Simulation summary

Within LDA on r2SCAN+rVV10 geometries, the Pt(111)/wz-Al$_{0.67}$Sc$_{0.33}$N(0001)/Pt(111) heterostructure under short-circuit conditions (8 cation planes thick, ordered alloy with zigzag chains of the rarer cation, fcc Pt strained to fit the film, abrupt single-domain model, with Al in place of the metal of the electrode's first plane at its top interface) (remark: not checked against measurements; an electrode reconstructed) is found to have a difference between the polarities in the two interfaces' mean electron barrier (polarized up minus down) of -0.55 eV and an energy difference between the polarities (polarized up minus down) of 3.66 J/m². the Mo(110)/wz-Al$_{0.67}$Sc$_{0.33}$N(0001)/Mo(110) heterostructure under short-circuit conditions (8 cation planes thick, ordered alloy with zigzag chains of the rarer cation, bcc Mo strained to fit the film, abrupt single-domain model, with 1/3 N added for each outermost cation at its top interface) was studied in LDA on r2SCAN+rVV10 geometries (remark: not checked against measurements; an electrode reconstructed), where its difference between the polarities in the two interfaces' mean electron barrier (polarized up minus down) equals 0.02 eV and its energy difference between the polarities (polarized up minus down) equals -0.44 J/m².